Crystal	Symmetry	System	Theory	Result	lab value
Ba5OS4	R-3m	-	rev-vdW-DF2	formation energy from the elements -2.29 eV per atom	-
ZnBeO₂	No. 122	temperature: 300, bands: hse06, carriers: electrons, doping: 18	AMSET without the carriers' screening of phonons (r2SCAN's bands fitted to HSE06's, without spin-orbit coupling)	μ_e (AMSET, 300 K) 171 cm² V⁻¹ s⁻¹; second-best-axis μ_n at room temperature computed with AMSET 170 cm² V⁻¹ s⁻¹; relative contribution of polar optical phonons to electron scattering in the pure crystal at room temperature 87 %; Fröhlich scattering rate for electrons in the pristine material at room temperature 22.5 per ps; carrier mobility at room temperature for n-type doping of 10¹⁸ cm⁻³, calculated with AMSET 105 cm² V⁻¹ s⁻¹; AMSET-calculated conductivity σ at n_e = 10¹⁸ cm⁻³ and 300 K 17 S/cm	-
Ag₄SiO₄	No. 86	-	r2SCAN	volumetric mass density 6.64 g/cc; E_compound − E_competing phases -9 meV atom⁻¹; cohesion energy 4.16 eV per atom	-
wurtzite CdTe	No. 186	-	r2SCAN+rVV10	lattice thermal conductivity along the a axis at room temperature from the Boltzmann transport equation with r2SCAN 3.75 W m-1 K-1; b-axis κ_l at room temperature obtained by solving the BTE with the r²SCAN functional 3.75 W m-1 K-1; c-axis κ_lat at room temperature from first-principles Boltzmann transport (r²SCAN) 3.99 W m-1 K-1; phonon mean-free-path at a normalised accumulated thermal conductivity of 0.5 at room temperature (Peierls–Boltzmann equation, r²SCAN) 83.6 nm; κ_L (avg., isotopically pure, 300 K, r2SCAN-BTE) 3.88 W m-1 K-1; four-phonon contribution to the total scattering rate of heat-carrying phonons at room temperature (BTE, r2SCAN) 36.7 %	CdTe (F-43m): thermal conductivity = 0.06 W/(cm K), or 6 W/(m K) (300 K); CdTe (zincblende, F-43m): thermal conductivity = 0.06 W/(cm K)